Calculated properties

NiNbGe2 (nickel niobium germanide) in P4/nmm, neutral point defect Ni_i, 32-atom cell / r2SCAN (remark: doubtful) / net μ_spin per cell 4.407 Bohr magnetons
La2PdZnO6 (lanthanum palladium zinc oxide) in R-3, neutral point defect v_La, 30-atom cell / EV93 / net μ_spin per cell 2.987 Bohr magnetons / largest on-site spin moment 0.536 Bohr magnetons
BaMnFeP2 (barium manganese iron phosphide) in I-4m2, point defect S_P, 1 in 10 / PBEsol (remark: doubtful) / net μ_spin per cell 2.835 Bohr magnetons
LaCrO3 (lanthanum chromium oxide) in R-3c, point defect Pb_La, 1 in 8 / r2SCAN (remark: doubtful) / net μ_spin per cell 0.000 Bohr magnetons / largest on-site spin moment 2.667 Bohr magnetons
ilmenite-type ZnSiO3 in R-3, Pt substituting for Zn, 25% Pt / PBEsol+U / net μ_spin per cell 2 Bohr magnetons / largest on-site spin moment 1.093 Bohr magnetons
CsLiMnTe2 (cesium lithium manganese telluride) in I-4m2, neutral point defect Mn_i, 45-atom cell / AM05 (remark: not the ground state) / net μ_spin per cell 48 Bohr magnetons / largest on-site spin moment 4.575 Bohr magnetons
ordered InP0.5As0.5 in Pmm2, neutral point defect v_P (site 2 of 3), 32-atom cell / PBEsol (remark: doubtful) / net μ_spin per cell 0.103 Bohr magnetons / largest on-site spin moment 0.007 Bohr magnetons
F8Ge2V in C2/m, neutral point defect Va_F (next to 1 V), 33-atom cell / r²SCAN+D3(BJ) / net μ_spin per cell 4 Bohr magnetons / largest on-site spin moment 1.324 Bohr magnetons
Sr-La-Zn compound SrLa3Zn2 in P4/mmm, point defect Cu_Zn, 1 in 8 / BEEF-vdW (remark: doubtful) / net μ_spin per cell 0.011 Bohr magnetons
Cd6SeTe5 in R3, point defect Cu_Cd (site 4 of 4), 1 in 12 / LDA (remark: doubtful) / net μ_spin per cell 0.002 Bohr magnetons / largest on-site spin moment 0.000 Bohr magnetons
3R-CuO2Y, point defect Rh_Cu, 25% Rh / r2SCAN / net μ_spin per cell 2 Bohr magnetons
InGaAl4P6 in P3m1, neutral P vacancy (site 4 of 6), 48-atom cell / LDA (remark: doubtful: the moment doesn't fit the electron count, so bands are partly filled on this k-mesh) / net μ_spin per cell 0.561 Bohr magnetons / largest on-site spin moment 0.119 Bohr magnetons
Ca2SnO4 in Pbam, Ag substituting for Ca, 1 in 8 / Hartree-Fock / net μ_spin per cell 1 Bohr magnetons / largest on-site spin moment 0.791 Bohr magnetons
kagome-staircase Ni3O8V2, point defect Cu_Ni (site 2 of 2), 1 in 6 / vdW-DF-cx (remark: doubtful: the moment doesn't fit the electron count, so bands are partly filled on this k-mesh) / net μ_spin per cell 10.87 Bohr magnetons / largest on-site spin moment 1.509 Bohr magnetons
GeNa2S3 in P21/c, point defect Ga_Ge, 25% Ga / PBEsol (remark: doubtful: the moment doesn't fit the electron count, so bands are partly filled on this k-mesh) / net μ_spin per cell 0.841 Bohr magnetons / largest on-site spin moment 0.208 Bohr magnetons
Cs3H2Br in P-3m1, Ba substituting for Cs (next to 6 H), 1 in 12 / AM05 (remark: doubtful) / net μ_spin per cell 0.393 Bohr magnetons / largest on-site spin moment 0.006 Bohr magnetons
O5SiW in C2/c, point defect Bi_Si, 1 in 4 / rMGGAC / net μ_spin per cell 1.002 Bohr magnetons / largest on-site spin moment 0.194 Bohr magnetons
HP2-S2Si, point defect Fe_Si (site 2 of 3), 1 in 12 / r2SCAN / net μ_spin per cell 4.008 Bohr magnetons / largest on-site spin moment 3.053 Bohr magnetons
ordered Mg0.125Cd0.5Zn0.375S in Pm, neutral point defect v_Cd (site 4 of 4), 32-atom cell / r2SCAN (remark: doubtful: the moment doesn't fit the electron count, so bands are partly filled on this k-mesh) / net μ_spin per cell 1.874 Bohr magnetons / largest on-site spin moment 0.327 Bohr magnetons
Ba3NiO4 (barium nickel oxide) in R-3c, point defect N_O (next to 6 Ba), 1 in 16 / r2SCAN / net μ_spin per cell 9 Bohr magnetons / largest on-site spin moment 1.409 Bohr magnetons
8H-ZnS in P63mc, Ir substituting for Zn (site 4 of 4), 1 in 24 / vdW-DF2 / net μ_spin per cell 2.999 Bohr magnetons / largest on-site spin moment 1.652 Bohr magnetons
CsF6HPt in C2, point defect Sb_Pt, 1 in 4 / BLYP / net μ_spin per cell 1 Bohr magnetons / largest on-site spin moment 0.309 Bohr magnetons
CuFeSb (copper iron antimonide) in R3m, point defect Co_Cu (8-fold site), 1 in 8 / PBEsol (remark: doubtful) / net μ_spin per cell 16.26 Bohr magnetons
NbAs2 (niobium arsenide) in C2/m, point defect Cr_Nb, 16.7% Cr / TM (remark: doubtful) / net μ_spin per cell 1 Bohr magnetons
modified spinel O4SiZn2, point defect Bi_Si, 1 in 4 / PBEsol (remark: doubtful) / net μ_spin per cell 0.108 Bohr magnetons / largest on-site spin moment 0.026 Bohr magnetons
Al2Ga4N3P3 in P2, neutral point defect v_Al (site 2 of 2), 24-atom cell / r²SCAN+rVV10 (remark: doubtful) / net μ_spin per cell 0.255 Bohr magnetons / largest on-site spin moment 0.036 Bohr magnetons
ordered Mg0.75Cd0.25O in Cmmm, point defect N_O (next to 1 Cd and 5 Mg), 1 in 16 / PBEsol / net μ_spin per cell 1 Bohr magnetons / largest on-site spin moment 0.457 Bohr magnetons
Mg3Zn4S7 (magnesium zinc sulfide) in Cm, neutral point defect v_Mg (site 1 of 3), 42-atom cell / mBEEF / net μ_spin per cell 2 Bohr magnetons / largest on-site spin moment 0.330 Bohr magnetons
Be2Hg5Te7 (beryllium mercury telluride) in Cm, neutral point defect v_Hg (site 4 of 5), 42-atom cell / PBEsol (remark: doubtful) / net μ_spin per cell 0.377 Bohr magnetons / largest on-site spin moment 0.026 Bohr magnetons
Bi2Ge3O9 in P63/m, point defect Sr_Bi, 1 in 4 / r2SCAN / net μ_spin per cell 0.999 Bohr magnetons / largest on-site spin moment 0.177 Bohr magnetons
ordered Rb0.5K0.5LiSe in P4mm, point defect Bi_Se (site 2 of 2), 1 in 8 / HSE06 / net μ_spin per cell 1 Bohr magnetons / largest on-site spin moment 0.402 Bohr magnetons
Ba4NiO6 (barium nickel oxide) in R-3c, neutral point defect Li_i, 44-atom cell / r²SCAN+rVV10 / net μ_spin per cell 1 Bohr magnetons / largest on-site spin moment 0.818 Bohr magnetons